First-principles data

[PBEsol] ScGaAl₂N₄ [P3m1, #156], (0001) in-plane biaxial strain of +0.75%: strain normal to the (0001) plane = -0.561 %
[vdW-DF-C09] ZrTi7N8 [C2/m] (remark: doubtful: it includes the strain energy of another functional's geometry): formation energy = -2.28 eV/atom